First-principles data

| compound | system | method | remark | log₁₀ of the uptake-rate ratio of TiN(100) to Si3N4 at 250 °C | log₁₀ of the uptake-rate ratio of TiN(100) to Si3N4 at 400 °C | log₁₀ of the uptake-rate ratio of TiN(100) to Si3N4 at 550 °C |
|---|---|---|---|---|---|---|
| clean TiN(100) vs. amorphous Si3N4 (4.3 NH2/nm², 4.3 NH/nm²) | initial uptake of Si2Cl6 with no inhibitor, partial pressure of the precursor: 10 Pa | transition-state theory on rev-vdW-DF2//r2SCAN+rVV10 (no better than guessing on published processes) | this method missed its lab check on sticking probabilities; first steps on ideal surfaces, not a film's selectivity; one patch of a glass that a learned potential made; the slab has a lower form; this approach missed its lab check on selectivity; uptake on TiN(100) may be too high | 2.5 | 3.4 | 3.1 |